Calculations on HfZr2TiO8 in R-3m with DFT-PBEsol yield an enthalpy of formation of -3.38 eV/atom.
Calculations on CuO2 in Cmcm with MACE-MPA-0 (machine-learned potential) (remark: doubtful: it includes the strain energy of another functional's geometry) yield an enthalpy of formation of -0.20 eV/atom.
With LAK, we obtain for KCuZrS3 in Cmcm (remark: doubtful: it includes the strain energy of another functional's geometry) an enthalpy of formation of -1.53 eV/atom.
With DFT-PBE, we obtain for Tl3ScF6 in Fm-3m an enthalpy of formation of -2.62 eV/atom.